Cd2Ge2PBi2As (No. 5) / AM05 (remark: doubtful: it includes the strain energy of another functional's geometry) / E_form: 0.12 eV atom⁻¹
yttrium fluoroselenide (No. 187) / r2SCAN / unit-cell edge length a: 3.974 angstrom / cell length c: 4.008 angstrom
Zr4AuSnC2 (No. 187), Pt_Au defect, 1 out of 4 / HSE06 / average DOS within approximately ±0.4 eV of the Fermi level: 0.436 states/eV per atom
BaLaBi (I4/mmm) / HSE06 (remark: doubtful: it includes the strain energy of another functional's geometry) / E_form: -0.92 eV atom⁻¹